| formula | symmetry | case | theory | result |
|---|---|---|---|---|
| cubic ordered Mg0.25Zn0.75Se | P-43m | vanadium atom occupying a Mg lattice site, ordered alloy | DFT-r2SCAN | shortest V–Se bond length, q = +1 2.47 Å; vanadium displacement from the lattice site in the +1 charge state 0.00 Å; shortest V–Se bond length, q = 0 2.54 Å; vanadium displacement from the lattice site in the 0 charge state 0.17 Å |
| wurtzite CdSe | P6_3mc | vanadium atom occupying a Cd lattice site | r²SCAN+rVV10 | shortest V–Se bond length, q = 0 2.53 Å; vanadium displacement from the lattice site in the 0 charge state 0.13 Å |